{"compound": "Rh2Ni3", "space_group": "Immm", "system": "-0.75% biaxial strain in the (001) plane", "method": "GGA-PBEsol", "longest distance from Ni to its first shell of neighbours [Å]": 2.611, "strain normal to the (001) plane [%]": 0.756}
{"compound": "NaAg2ScCl6", "space_group": "R3", "method": "HSE", "computed smallest direct gap [eV]": 4.259}
{"compound": "Sr3NiBi2O9", "space_group": "P-3m1", "method": "GGA-PBEsol", "volume [Å³ per atom]": 13.6}
{"compound": "MgZn5Se2Te4", "space_group": "P3m1", "method": "HSE", "volume [Å³ per atom]": 27.7}